Simulation summary

With scalar-relativistic CCSD(T), we obtain for the hydrogen–rhodium neutral-atom pair in isolation (collision: head-on, energy: CM frame, electronic state: lowest found) (remark: not checked against measurements) a distance of closest approach (at 1000 eV) of 0.1903 Å and a distance of closest approach (at 3000 eV) of 0.1021 Å.

With scalar-relativistic ωB97M-V, we obtain for the carbon–nitrogen neutral-atom pair in isolation (collision: head-on, energy: CM frame, electronic state: lowest found) (remark: not checked against measurements) a distance of closest approach (at 1000 eV) of 0.2045 Å and a distance of closest approach (at 3000 eV) of 0.1087 Å.

With scalar-relativistic Hartree-Fock, we obtain for an isolated pair of neutral K and Co atoms (lowest electronic state found, head-on collision, by centre-of-mass energy) (remark: not checked against measurements) a distance of closest approach (at 3000 eV) of 0.3319 Å.

With scalar-relativistic Hartree-Fock, we obtain for an isolated pair of neutral Sc and Pt atoms (lowest electronic state found, head-on collision, by centre-of-mass energy) (remark: not checked against measurements; lacks spin-orbit coupling, which matters here) a distance of closest approach (at 1 eV) of 1.856 Å, a distance of closest approach (at 3 eV) of 1.752 Å, a distance of closest approach (at 10 eV) of 1.550 Å, a distance of closest approach (at 30 eV) of 1.334 Å and a distance of closest approach (at 100 eV) of 1.081 Å.

Calculations on the platinum–mercury neutral-atom pair in isolation (collision: head-on, energy: CM frame, electronic state: lowest found) with scalar-relativistic LDA (remark: not checked against measurements) yield a distance of closest approach (at 300 eV) of 1.039 Å, a distance of closest approach (at 1000 eV) of 0.791 Å and a distance of closest approach (at 3000 eV) of 0.596 Å.

Calculations on the lithium–carbon neutral-atom pair in isolation (collision: head-on, energy: CM frame, electronic state: lowest found) with scalar-relativistic CCSD(T) (remark: not checked against measurements) yield a distance of closest approach (at 1 eV) of 1.276 Å, a distance of closest approach (at 3 eV) of 1.180 Å, a distance of closest approach (at 10 eV) of 0.925 Å, a distance of closest approach (at 30 eV) of 0.642 Å, a distance of closest approach (at 100 eV) of 0.4197 Å and a distance of closest approach (at 300 eV) of 0.2666 Å.

With scalar-relativistic MP2, we obtain for the lithium–strontium neutral-atom pair in isolation (collision: head-on, energy: CM frame, electronic state: lowest found) (remark: not checked against measurements) a distance of closest approach (at 1 eV) of 2.540 Å, a distance of closest approach (at 3 eV) of 1.966 Å, a distance of closest approach (at 30 eV) of 1.060 Å, a distance of closest approach (at 100 eV) of 0.731 Å, a distance of closest approach (at 300 eV) of 0.4995 Å and a distance of closest approach (at 1000 eV) of 0.3025 Å.

Calculations on the silver–iodine neutral-atom pair in isolation (collision: head-on, energy: CM frame, electronic state: lowest found) with scalar-relativistic Hartree-Fock (remark: not checked against measurements) yield a distance of closest approach (at 1000 eV) of 0.728 Å and a distance of closest approach (at 3000 eV) of 0.525 Å.